YRhAuAg (Pmmm) was studied in PBEsol, where its vL (polycrystal) equals 4.247 km s⁻¹, its S-wave velocity of the polycrystalline material equals 2.170 km s⁻¹ and its ΘD (elastic) equals 278.3 K.

Within PBEsol, InGaAl2SbAs3 (Cm) is found to have a vL (polycrystal) of 4.683 km s⁻¹, a S-wave velocity of the polycrystalline material of 2.620 km s⁻¹ and a ΘD (elastic) of 294.8 K.

Within EAM (force field), cubic Co-Ag compound Co7Ag (Fm-3m) is found to have a vL (polycrystal) of 5.076 km s⁻¹, a S-wave velocity of the polycrystalline material of 2.443 km s⁻¹ and a ΘD (elastic) of 356.5 K.

Within PBEsol, NaAlSnTeSe3 (P1) is found to have a vL (polycrystal) of 2.607 km s⁻¹, a S-wave velocity of the polycrystalline material of 1.388 km s⁻¹ and a ΘD (elastic) of 147.7 K.

Within PBEsol, monoclinic Mn-Ni compound MnNi2 (C2/m) (remark: not the ground state) is found to have a vL (polycrystal) of 5.828 km s⁻¹, a S-wave velocity of the polycrystalline material of 3.219 km s⁻¹ and a ΘD (elastic) of 479.9 K.

cubic Pd-Hf-Sn compound Pd6HfSn (Fm-3m) was studied in r2SCAN, where its vL (polycrystal) equals 4.859 km s⁻¹, its S-wave velocity of the polycrystalline material equals 2.527 km s⁻¹ and its ΘD (elastic) equals 335.0 K.

Within PET-MAD-S 1.6 (machine-learned potential), Sn2Si2Ge3C (Cmm2) is found to have a vL (polycrystal) of 5.150 km s⁻¹, a S-wave velocity of the polycrystalline material of 2.845 km s⁻¹ and a ΘD (elastic) of 340.8 K.

cubic Sc-Cu-Ga compound ScCu4Ga (F-43m) was studied in PET-OMAD-S (machine-learned potential), where its vL (polycrystal) equals 4.957 km s⁻¹, its S-wave velocity of the polycrystalline material equals 2.640 km s⁻¹ and its ΘD (elastic) equals 369.6 K.

cubic W-Rh compound W3Rh (Pm-3n) was studied in SevenNet-0 (machine-learned potential), where its vL (polycrystal) equals 5.120 km s⁻¹, its S-wave velocity of the polycrystalline material equals 2.191 km s⁻¹ and its ΘD (elastic) equals 294.1 K.

Within PBEsol, cubic ruthenium ditelluride (RuTe2) (Pa-3) (at a pressure of 3 GPa) is found to have a vL (polycrystal) of 5.351 km s⁻¹, a S-wave velocity of the polycrystalline material of 3.082 km s⁻¹ and a ΘD (elastic) of 367.1 K.

rhombohedral nickel palladium copper phosphide Ni2PdCu3P6 (R-3) was studied in PBEsol, where its vL (polycrystal) equals 5.451 km s⁻¹, its S-wave velocity of the polycrystalline material equals 2.147 km s⁻¹ and its ΘD (elastic) equals 303.4 K.

monoclinic Ag2Cu4AsPS8 (Pm) was studied in PBEsol, where its vL (polycrystal) equals 5.019 km s⁻¹, its S-wave velocity of the polycrystalline material equals 2.455 km s⁻¹ and its ΘD (elastic) equals 310.9 K.

Within PET-OMat-S (machine-learned potential), cubic Ca-Hg-Ni compound CaHgNi4 (F-43m) is found to have a vL (polycrystal) of 4.480 km s⁻¹, a S-wave velocity of the polycrystalline material of 2.358 km s⁻¹ and a ΘD (elastic) of 321.3 K.

Measurements on CdO (Fm-3m) find a Debye temperature of 255 K (NaCl structure, diffraction, neutral-atom scattering factors, X-ray Debye-Waller factors). Within PET-OMAD-S (machine-learned potential), B1 cadmium oxide is found to have a vL (polycrystal) of 4.975 km s⁻¹, a S-wave velocity of the polycrystalline material of 2.439 km s⁻¹ and a ΘD (elastic) of 347.3 K.

InNiSb (F-43m) was studied in MACE-MPA-0 (machine-learned potential), where its vL (polycrystal) equals 3.742 km s⁻¹, its S-wave velocity of the polycrystalline material equals 1.889 km s⁻¹ and its ΘD (elastic) equals 229.0 K.

Within PBEsol, hexagonal Mo3As2P (P-62c) is found to have a vL (polycrystal) of 6.639 km s⁻¹, a S-wave velocity of the polycrystalline material of 3.778 km s⁻¹ and a ΘD (elastic) of 504.2 K.

Within PBEsol, tetragonal Hf-Ti-Fe-Ni compound Hf5TiFe4Ni2 (I4/mmm) is found to have a vL (polycrystal) of 4.684 km s⁻¹, a S-wave velocity of the polycrystalline material of 2.291 km s⁻¹ and a ΘD (elastic) of 312.9 K.

Within PBEsol, orthorhombic Au-Cu-Al compound AuCuAl (Ama2) is found to have a vL (polycrystal) of 4.294 km s⁻¹, a S-wave velocity of the polycrystalline material of 1.918 km s⁻¹ and a ΘD (elastic) of 266.1 K.

cubic sodium magnesium mercury antimonide NaMgHgSb (F-43m) was studied in PET-OMAD-S (machine-learned potential), where its vL (polycrystal) equals 2.970 km s⁻¹, its S-wave velocity of the polycrystalline material equals 1.527 km s⁻¹ and its ΘD (elastic) equals 178.0 K.

Within PBEsol, monoclinic Y-Cu-Ga compound Y2Cu3Ga (Cm) is found to have a vL (polycrystal) of 4.343 km s⁻¹, a S-wave velocity of the polycrystalline material of 2.028 km s⁻¹ and a ΘD (elastic) of 260.9 K.

orthorhombic KNaCa2Cl2Br4 (Amm2) was studied in HSE06, where its vL (polycrystal) equals 3.048 km s⁻¹, its S-wave velocity of the polycrystalline material equals 1.571 km s⁻¹ and its ΘD (elastic) equals 168.4 K.

hexagonal ordered Si0.5Ge0.5 (P-6m2) was studied in r2SCAN, where its vL (polycrystal) equals 6.578 km s⁻¹, its S-wave velocity of the polycrystalline material equals 4.022 km s⁻¹ and its ΘD (elastic) equals 476.9 K.

Within SevenNet-0 (machine-learned potential), cubic Zr-Mo-Zn compound ZrMoZn4 (F-43m) is found to have a vL (polycrystal) of 4.699 km s⁻¹, a S-wave velocity of the polycrystalline material of 2.158 km s⁻¹ and a ΘD (elastic) of 292.0 K.

Within PBEsol, orthorhombic ordered W0.5Mo0.5Rh (Pmm2) is found to have a vL (polycrystal) of 6.071 km s⁻¹, a S-wave velocity of the polycrystalline material of 3.346 km s⁻¹ and a ΘD (elastic) of 456.9 K.

Pt4SnSi3S4 (P1) was studied in PBEsol, where its vL (polycrystal) equals 5.327 km s⁻¹, its S-wave velocity of the polycrystalline material equals 2.948 km s⁻¹ and its ΘD (elastic) equals 381.9 K.

Within PBEsol, Sr2Ni2SiGe5 (Amm2) is found to have a vL (polycrystal) of 4.945 km s⁻¹, a S-wave velocity of the polycrystalline material of 2.784 km s⁻¹ and a ΘD (elastic) of 350.1 K.

tetragonal Hf-V-Ru compound Hf2VRu (P4/mmm) was studied in PBEsol (remark: not the ground state), where its vL (polycrystal) equals 4.583 km s⁻¹, its S-wave velocity of the polycrystalline material equals 2.439 km s⁻¹ and its ΘD (elastic) equals 316.6 K.

Within PBEsol, Ca2PdZn2 (Immm) is found to have a vL (polycrystal) of 4.145 km s⁻¹, a S-wave velocity of the polycrystalline material of 2.164 km s⁻¹ and a ΘD (elastic) of 260.4 K.

Within PBEsol, monoclinic W-Ni-Pd compound WNiPd3 (Cm) is found to have a vL (polycrystal) of 5.216 km s⁻¹, a S-wave velocity of the polycrystalline material of 2.611 km s⁻¹ and a ΘD (elastic) of 363.5 K.

orthorhombic CaMg3AsSe2Cl (Immm) was studied in PBEsol, where its vL (polycrystal) equals 5.084 km s⁻¹, its S-wave velocity of the polycrystalline material equals 2.985 km s⁻¹ and its ΘD (elastic) equals 352.6 K.

monoclinic Ti3Zn6SiGe2 (C2/m) was studied in PBEsol, where its vL (polycrystal) equals 5.712 km s⁻¹, its S-wave velocity of the polycrystalline material equals 3.323 km s⁻¹ and its ΘD (elastic) equals 453.2 K.

Within SevenNet-0 (machine-learned potential), orthorhombic InGa3Sb2As2 (Pmm2) is found to have a vL (polycrystal) of 3.611 km s⁻¹, a S-wave velocity of the polycrystalline material of 1.843 km s⁻¹ and a ΘD (elastic) of 201.8 K.